Computed values

PET-MAD-S 1.6 (machine-learned potential) predicts that triclinic MgPb3TeS2Se (P1, #1) (pressurized to 0.5 GPa) has a mean atomic volume of 27.3 Å³ per atom. OFR2 gives trigonal Hg3ZnS2Te2 (P3m1, #156) (ε_biax = -1.2% in the (0001) plane) a mean atomic volume of 28.0 Å³ per atom. AM05 gives tetragonal Y2SeO6 (I-42m, #121) a mean atomic volume of 13.5 Å³ per atom. DFT-r2SCAN predicts that rhombohedral La4ZnAg2Ga (R-3m, #166) has a mean atomic volume of 27.4 Å³ per atom.